{"formula": "gaseous MoCp(OH)", "case": "name: (cyclopentadienyl)(hydroxo)molybdenum", "xc": "binary-encounter-Bethe (BEB) theory on G0W0 levels//ωB97X-D3(BJ)", "remark": "not checked against measurements", "electron-impact ionization rate constant (Maxwellian EEDF, Te = 2 eV) [m³/s]": 2.2e-15, "electron-impact ionization rate constant (Maxwellian EEDF, Te = 3 eV) [m³/s]": 1e-14, "electron-impact ionization rate constant (Maxwellian EEDF, Te = 5 eV) [m³/s]": 4.6e-14, "electron-impact ionization rate constant (Maxwellian EEDF, Te = 10 eV) [m³/s]": 1.8e-13}
{"formula": "gaseous WCl2Br2", "case": "name: dibromodichlorotungsten", "xc": "binary-encounter-Bethe (BEB) theory on G0W0 levels//ωB97X-D3(BJ)", "remark": "not checked against measurements", "electron-impact ionization rate constant (Maxwellian EEDF, Te = 2 eV) [m³/s]": 6.7e-16, "electron-impact ionization rate constant (Maxwellian EEDF, Te = 3 eV) [m³/s]": 5.2e-15, "electron-impact ionization rate constant (Maxwellian EEDF, Te = 5 eV) [m³/s]": 3.2e-14, "electron-impact ionization rate constant (Maxwellian EEDF, Te = 10 eV) [m³/s]": 1.6e-13}
{"formula": "gaseous PMe2(NHtBu)", "case": "name: (tert-butylamino)dimethylphosphine", "xc": "binary-encounter-Bethe (BEB) theory on G0W0 levels//ωB97X-D3(BJ)", "remark": "not checked against measurements", "electron-impact ionization rate constant (Maxwellian EEDF, Te = 2 eV) [m³/s]": 7.8e-16, "electron-impact ionization rate constant (Maxwellian EEDF, Te = 3 eV) [m³/s]": 5.7e-15, "electron-impact ionization rate constant (Maxwellian EEDF, Te = 5 eV) [m³/s]": 3.5e-14, "electron-impact ionization rate constant (Maxwellian EEDF, Te = 10 eV) [m³/s]": 1.8e-13}
{"formula": "gaseous Ir(MeCp)(C4H6)", "case": "name: (butadiene)(methylcyclopentadienyl)iridium", "xc": "binary-encounter-Bethe (BEB) theory on G0W0 levels//ωB97X-D3(BJ)", "remark": "not checked against measurements", "electron-impact ionization rate constant (Maxwellian EEDF, Te = 2 eV) [m³/s]": 2.2e-15, "electron-impact ionization rate constant (Maxwellian EEDF, Te = 3 eV) [m³/s]": 1.2e-14, "electron-impact ionization rate constant (Maxwellian EEDF, Te = 5 eV) [m³/s]": 6.2e-14, "electron-impact ionization rate constant (Maxwellian EEDF, Te = 10 eV) [m³/s]": 2.7e-13}